First-principles data

formula & system & theory & remark & defect level for the vertical transition from charge -4 to -3, measured from the germanium valence band edge [eV] & ΔQ (-3/-4) [amu^½ Å] \\
\hline
Ge vacancy near the Al2O3/Ge(001) interface & 0.6 Å into the Ge from interface 1, the upper (001) face of Ge against Al2O3, at a site bonded to 2 Ge + 2 O & DFT-HSE06 & one site in one model; a metastable level; the defect moves or rebonds away from this site; its rebonding leaves an atom further out short of a bond; not converged with the cell's size; this method missed its lab check; includes rebonding & 0.71 & 8.9 \\